DFT results

Formula & Symmetry & System & Functional & Remark & Seebeck coefficient at 900 K and a carrier concentration of 1e+18 cm⁻³ [uV/K] & Seebeck coefficient at 900 K and a carrier concentration of 1e+19 cm⁻³ [uV/K] & Seebeck coefficient at 900 K and a carrier concentration of 1e+20 cm⁻³ [uV/K] & Seebeck coefficient at 900 K and a carrier concentration of 1e+21 cm⁻³ [uV/K] \\
\hline
SrPtGe$_{3}$ & I4mm, No. 107 & p-type carriers & r2SCAN + SOC & The undoped crystal's own electrons and holes change the coefficient by 10 μV/K or more up to 10²¹ per cm³ at 300 K, up to 10²¹ at 600 K and up to 10²¹ at 900 K, and the second set's often at heavier doping and lower temperature too. Those values, of which some even have their sign reversed, hang on the overlap, and on giving electrons and holes the same relaxation time. HSE06 gives these bands no gap & -10 & -10 & -10 & -10 \\